Calculated properties

formula; system; method; remark; reaction energy per added molecule (on going from 2.58 to 3.45 per nm², negative if favourable) [eV]; reaction energy per added molecule (on going from 3.45 to 5.17 per nm², negative if favourable) [eV]
anatase-type TiO₂ with a clean exposed (101) plane; ordered monolayer of the carboxylic acid C8H8O2 (R-COOH → RCOO* + H*, R = benzyl, H* on a surface anion); BEEF-vdW on rev-vdW-DF2 geometries; "not checked against measurements; a small difference, which magnifies errors"; -1.0; 0.0